Simulation summary

## tetragonal ordered Mg0.125Cd0.125Hg0.75S (P-42m), neutral cadmium on the mercury site (Cd_Hg) (site 1 of 3), 32-site supercell, all Δμ = 0 relative to the elemental phases
r2SCAN+SOC results
remark: doubtful: it includes the strain energy of another functional's geometry
E_form: -1.13 eV

## tetragonal WTiK2N4 (I-4), neutral titanium monovacancy (V_Ti), 40-site supercell, all Δμ = 0 relative to the elemental phases
DFT-r2SCAN results
E_form: 12.22 eV

## trigonal InCuNiHf (P-3m1), neutral hafnium on the copper site (Hf_Cu), 32-site supercell, all Δμ = 0 relative to the elemental phases
MACE-MPA-0 (machine-learned potential) results
E_form: 2.01 eV

## orthorhombic PtSrH4 (Immm), neutral copper interstitial defect (Cu_i), 36-site supercell, all Δμ = 0 relative to the elemental phases
WC results
remark: doubtful: it includes the strain energy of another functional's geometry
E_form: 1.06 eV